Simulation summary

compound; space group; method; remark; result
ZnSe(110) (F-43m) covered by Li2S(110) (Fm-3m); -; r2SCAN+rVV10 with HSE06 band edges; -; "valence offset (film less substrate) -1.21 eV; conduction offset (film less substrate) 0.777 eV"
LaGaO3–SrTiO3 heterointerface on a (001) SrTiO3 substrate; -; a dielectric-dependent hybrid + spin-orbit coupling; -; "hole barrier from the first layer into the second -0.323 eV; calculated first layer's gap 5.78 eV; calculated second layer's gap 3.45 eV"
In(101) (I4/mmm)/K2S(111) (Fm-3m); -; r2SCAN+rVV10 with HSE06 band edges; this method failed a lab check: a barrier's change between two metals on one substrate; "electron barrier 0.655 eV; hole barrier 2.70 eV"
Ag(111) coating on TiC(001) (rock salt structure); -; r2SCAN+rVV10; -; "work of separation 1.66 J/m²; work of adhesion (at most twice the metal's surface energy) 1.66 J/m²; contact angle 70.2 degrees; spacing 2.33 Å"
Mo(110) (Im-3m)/SrZnO2(100) (Pnma) junction; -; r2SCAN+rVV10; this method failed a lab check: work of separation; work of separation 1.81 J/m²
KMgF3(100) (Pm-3m)/AlP(110) (F-43m) junction, fit 2; -; r2SCAN+rVV10; -; "work of separation 0.665 J/m²; shortest distance across 1.77 Å; interface dipole -2.20 eV"
In0.625Al0.0625Ga0.3125As/In0.5625Al0.4375P on InP(001); -; HSE06 + spin-orbit coupling; -; "hole barrier from the first layer into the second 0.522 eV; calculated first layer's gap 0.630 eV"
Fm-3m Ni(111) on R-3c Al2O3(0001); -; r2SCAN+rVV10; -; "shortest distance across 2.58 Å; interface dipole 0.308 eV"
Ti3CN; R3m, #160; r2SCAN+rVV10; the magnetic order is undecided; "largest atomic moment 0.13 μB; magnetisation 0.10 T; size of the spin polarisation at Fermi level 18 %"
GaN–Al0.875In0.125N heterointerface on a (10−10) GaN substrate; -; HSE06 + spin-orbit coupling; -; "electron barrier from the first layer into the second 0.519 eV; calculated first layer's gap 3.22 eV; calculated second layer's gap 4.14 eV"
BN(0001) (P63/mmc)/Si2N2O(010) (Cmc21) junction; -; r2SCAN+rVV10; -; "work of separation 0.405 J/m²; shortest distance across 1.64 Å; interface dipole -0.543 eV"
Mo(100) (Im-3m)/TiSi(210) (Pnma) junction; -; r2SCAN+rVV10; -; "work of separation 3.98 J/m²; shortest distance across 2.39 Å; contact potential -0.432 eV"